Simulation summary

α-quartz silica in P3_221, Zr_Si–Vac_O pair, net spin 0 μB at charge +2 and 1 μB at charge +1, in a metastable form at charge +1 by DD-r2SCAN (remark: it has rearranged away from the named sites; one charge is never the lowest (negative U); an unsure charge correction; one vibration describes it poorly; such values missed their lab check) => S (q = +2, from the q = +1 geometry) 45, effective phonon energy at charge +2, +2/+1 configuration coordinate 25 meV, S (q = +1, from the q = +2 geometry) 75, effective phonon energy at charge +1, +2/+1 configuration coordinate 24 meV, emission linewidth at 0 K for hole capture by the +1 charge state 0.49 eV